Simulation summary

Calculations on an In atom (bonded to 5 O; 3.98 Å from the defect) at an O vacancy holding one H (charge -1; as H on metal; the missing O was bonded to 1 In, 1 Ga and 2 Zn; nearest metals Zn at 1.9 Å, Ga at 1.9 Å, In at 2.3 Å, Zn at 2.4 Å and Ga at 3.5 Å) in a-InGaZnO4 (low density, 5.53 g/cc) with LAK on r2SCAN geometries (remark: such values missed their lab check, which had only other elements; a learned potential made the glass; it may ionize in a larger cell; metals trap two of the electrons, and in HSE06 such forms are almost never as stable as charge +1) yield a quadrupole coupling C_Q of ¹¹⁵In of 133 MHz.